First-principles data

With r2SCAN, we obtain for KCaP (P4/nmm) a formation energy of -0.97 eV/atom.
With r2SCAN, we obtain for OsGa2 (I4/mmm) a formation energy of -0.17 eV/atom.
With r2SCAN+rVV10, we obtain for KAu5 (P6/mmm) a formation energy of -0.21 eV/atom.
Calculations on Zn2Se4O9 (C2) with r2SCAN+rVV10 yield a formation energy of -0.99 eV/atom.
With r2SCAN+rVV10, we obtain for RbGeICl2 (Cm) a formation energy of -1.30 eV/atom.
Calculations on La2MgTl (Fm-3m) with r2SCAN yield a formation energy of -0.34 eV/atom.
With r2SCAN, we obtain for MoRh2B2 (P31) a formation energy of -0.33 eV/atom.
Calculations on ZrAg2Zn (Fm-3m) with r2SCAN yield a formation energy of -0.08 eV/atom.
With PBE, we obtain for LiSr2ReN4 (I-4) a formation energy of -0.69 eV/atom.
With r2SCAN, we obtain for Ti2TaN (R-3m) a formation energy of -1.05 eV/atom.
With r2SCAN, we obtain for LiLaMg2 (Cmcm) a formation energy of 0.01 eV/atom.
With r2SCAN+rVV10, we obtain for Ti2WS8 (Pm) a formation energy of -1.06 eV/atom.
Calculations on tetragonal LaBiOS2 with r2SCAN+rVV10 yield a formation energy of -1.98 eV/atom.
Calculations on BaAu2GeS4 (I222) with r2SCAN+rVV10 yield a formation energy of -0.86 eV/atom.
Calculations on Rh2HgSn (Fm-3m) with PBEsol yield a formation energy of -0.22 eV/atom.
Calculations on BaLuZn2Ge2 (P-3m1) with r2SCAN yield a formation energy of -0.59 eV/atom.
With r2SCAN, we obtain for sodium orthotantalate (C2/m) a formation energy of -2.48 eV/atom.
Calculations on Bi2GeI2 (R-3m) with r2SCAN+rVV10 yield a formation energy of -0.14 eV/atom.
In experiments on BaAl2Si2O8 (phase not stated), the formation enthalpy is -4222.1 kJ/mol (298 K). Calculations on barium aluminosilicate (C2/c) with HSE06 yield a formation energy of -3.15 eV/atom.
With r2SCAN, we obtain for ZrNiCuSn (F-43m) a formation energy of -0.37 eV/atom.
Calculations on Sn3AsBr3 (R3m) with r2SCAN+rVV10 yield a formation energy of -0.43 eV/atom.
With PBE, we obtain for YBeBr (P-3m1) a formation energy of -0.91 eV/atom.
Experimentally, BiPO4 (monoclinic, P21/c) has a formation enthalpy of -1173 kJ/mol. Calculations on BiPO4 (C2) with r2SCAN yield a formation energy of -2.07 eV/atom.
With r2SCAN+D4, we obtain for SiI3 (R-3) a formation energy of -0.41 eV/atom.
With r2SCAN+rVV10, we obtain for LiAgBr2 (P4/mmm) a formation energy of -1.06 eV/atom.
Calculations on Mg3Cu2Sn3 (Amm2) with r2SCAN yield a formation energy of -0.12 eV/atom.
Calculations on Ho2CrO6 (P21/m) with r2SCAN yield a formation energy of -3.08 eV/atom.
Calculations on Y2NbRu3 (R-3m) with r2SCAN yield a formation energy of -0.35 eV/atom.
With r2SCAN+rVV10, we obtain for Sr2SiS4 (P21) a formation energy of -1.84 eV/atom.
With r2SCAN+rVV10, we obtain for Li4RhH4 (I4/m) a formation energy of -0.45 eV/atom.
With r2SCAN, we obtain for K4CaZnTe4 (I222) a formation energy of -1.23 eV/atom.
With r2SCAN+rVV10, we obtain for NaPb2BiS4 (P4/nmm) a formation energy of -0.73 eV/atom.